Calculations on Y3Mg2Ag3 intermetallic in Immm, orthorhombic with DFT-r2SCAN yield an Y 4d projected DOS at the Fermi level (states/eV per Y atom) of 0.84 and an Ag 4d projected DOS at the Fermi level (states/eV per Ag atom) of 0.052.
With r2SCAN+rVV10, we obtain for iridium(IV) iodide (IrI4) in C2/m, monoclinic an electron effective mass at 10° from [10−1] of 1.1 m_e, an electron effective mass at 19° from [101] of 1.2 m_e and a me* along b of 3.8 m_e.
Calculations on MgZrIr2 intermetallic in Fm-3m, cubic with DFT-r2SCAN yield a reflectance at a wavelength of 450 nm of 46 %, a reflectance at a wavelength of 550 nm of 36 %, a reflectance at a wavelength of 633 nm of 62 % and a reflectance at a wavelength of 650 nm of 65 %.
With DFT-r2SCAN, we obtain for zirconium titanium nickel arsenide (Zr3Ti3NiAs2) in P-62m, hexagonal an As 4s electron count per atom (filled states) of 1.5, an occupied As 4s band centre relative to EF of -11.81 eV, an As 4p electron count per atom (filled states) of 3.8 and an occupied As 4p band centre relative to EF of -3.97 eV.